First-principles data

Calculations on an O_i⁰ center in NiO2F (C2221) (vs. pure elements, 32 atoms/cell) with HSE06 hybrid DFT (remark: doubtful: it includes the strain energy of another functional's geometry) yield a defect formation energy of -6.6 eV.
With mTASK, we obtain for Nb4NiAs (P4/mcc) a density of states within about 0.4 eV of the Fermi level of 0.757 states/eV per atom.
Calculations on a Vac_Sn⁰ center in BaMg6Sn2 (P4/mmm) (36 atoms per supercell) with DFT (PBEsol) yield a density of states within about 0.4 eV of the Fermi level of 0.365 states/eV per atom.
Calculations on a (100) film of KNa2VSe4 (about 11 Å thick (on the ordered crystal's own axes), with S for the outermost Se) with r2SCAN meta-GGA yield an electron affinity of 4.4 eV.
With DFT (PBEsol), we obtain for an Au_Pd center in Ti6PdIn (Pm-3) (1/4 substitution) a substitution energy of -0.3 eV.
Calculations on the (10-11) surface of Ag5Al2 (R-3m) (5.0 Å thick film) with vdW-DF-C09 (remark: doubtful: it includes the strain energy of another functional's geometry) yield a surface energy of 1.3 J/m².
With DFT (PBEsol), we obtain for MgAs3P (Pc) an energy of formation of -0.2 eV per atom.
Calculations on a Vac_Ti⁰ center (next to 8 Ti) in Ti4Co3 (R-3) (Ti-rich environment, 28 atoms per supercell) with DFT (PBEsol) yield a defect formation energy of 0.2 eV.
With HSE06 hybrid DFT, we obtain for the (101) surface of MoPt5Cu4 (P4/mmm) (10.9 Å thick film) a density of states within about 0.2 eV of the Fermi level of 0.428 states/eV per atom.
With HSE06 hybrid DFT, we obtain for a Vac_Sr⁰ center (site 2 of 2) in SrCu (Pnma) (32 atoms per supercell) a density of states within about 0.4 eV of the Fermi level of 0.477 states/eV per atom.
Calculations on Fe substituting for Pt (next to 3 Pt and 3 Te) in mitrofanovite Pt3Te4 (R-3m) (1 in 12) with r2SCAN meta-GGA yield a substitution energy of 1.0 eV.
With mBEEF, we obtain for As substituting for Te in Pd7SnP2Te2 (I4/mmm) (1 in 4) (remark: doubtful: the average over energy may be far from the value at the Fermi level itself, and can even change the other way) a density of states within about 0.4 eV of the Fermi level of 0.368 states/eV per atom.
Calculations on a Pb_Ga center in Ni2AuGa (P4/mmm) (1/8 substitution) with DFT (PBEsol) yield a substitution energy of 1.7 eV.
Calculations on a Vac_Al⁰ center in SrZn2AlSi (I4mm) (vs. pure elements, 25 atoms/cell) with MACE-MPA-0 (machine-learned potential) yield a defect formation energy of 1.0 eV.
Calculations on the (10-11) surface of Ge5Si (P-62m) (H-passivated thin film, t = 8.8 Å) with TM (remark: doubtful: it includes the strain energy of another functional's geometry) yield a surface energy relative to the bulk and H2 molecules of 0.357 J/m².
Calculations on a neutral Te vacancy (next to 4 Cd) in Mg2Cd2ZnTe5 (I-4m2) (50-atom cell, from the pure elements) with PBEsol+D3(BJ) (remark: doubtful: it includes the strain energy of another functional's geometry) yield a defect formation energy of 2.9 eV.
With DFT-LDA, we obtain for Bi substituting for Te (site 2 of 2) in Zn4S3Te (R3m) (1 in 6) (remark: doubtful: it includes the strain energy of another functional's geometry) a substitution energy of 1.5 eV.
With HSE06 hybrid DFT, we obtain for Ba2S5O (C2) a volume of 29 Å³ per atom.
Calculations on the (010) surface of RuPdO4 (Cmmm) (9.5 Å thick film) with r2SCAN meta-GGA yield a mean distance to the nearest neighbour of 1.948 Å, a distance between the film's outermost nuclei of 8.794 Å and a shortest distance between two atoms of 1.895 Å.
With r2SCAN meta-GGA, we obtain for Cd substituting for La in orthorhombic LaTiO3 (Pnma) (25% Cd) a lattice constant a of 5.518 Å, a lattice constant b of 7.877 Å, a lattice constant c of 5.517 Å, a mean distance from the doped site to its 8 nearest neighbours of 2.602 Å and a change in volume per atom of -2.372 %.
With r2SCAN meta-GGA, we obtain for VCo6Ge (P4/mmm) (remark: doubtful) a lattice constant a of 3.543 Å and a lattice constant c of 7.258 Å.
Calculations on HfPdSi (P21/m) with DFT (PBEsol) yield a density of states within about 0.4 eV of the Fermi level of 0.313 states/eV per atom.
Calculations on Ru substituting for Si in Ba3SiO5 (I4/mcm) (1 in 4) with DFT (PBEsol) yield a substitution energy of 8.4 eV.
With LDA+U, we obtain for a vanadium-for-Sn substitution in BeAg2SnS4 (I-4) (1/4 substitution) a net spin moment of the cell of 1.001 μB and a largest spin moment on one atom of 1.261 μB.
Calculations on Nd2CN2O2 (P-3m1) with PBEsol+SOC yield a net moment of 0.8 μB per atom.
With r²SCAN+SOC, we obtain for La2Rh2Ga (Cmce) (remark: doubtful: it includes the strain energy of another functional's geometry) an energy of formation of -0.8 eV per atom.
Calculations on a Cr_Al center in B2 FeAl (1/16 substitution) with DFT (PBEsol) yield a lattice constant a of 2.837 Å, a mean distance from the doped site to its 8 nearest neighbours of 2.405 Å and a change in volume per atom of -0.862 %.
Calculations on Sc4AsTe3 (I4/mmm) with DFT (PBEsol) yield an energy of formation of -1.2 eV per atom.
Calculations on the (101) surface of TaNb4Mn5 (P4/mmm) (8.9 Å thick film) with HSE06 hybrid DFT yield a work function of 3.8 eV.
Calculations on the (10-10) surface of FeAl6Ge2 (P-62m) (5.8 Å film) with HSE06 hybrid DFT yield a calculated band gap of 0.0 eV.
With LDA+U, we obtain for CaV2O5 (P21/m) a largest spin moment on one atom of 0.978 μB.
Calculations on the (110) surface of Co7Ga3 (C2/m) (7.6 Å film) with HSE06 hybrid DFT (remark: doubtful: it includes the strain energy of another functional's geometry) yield a surface energy of 1.8 J/m².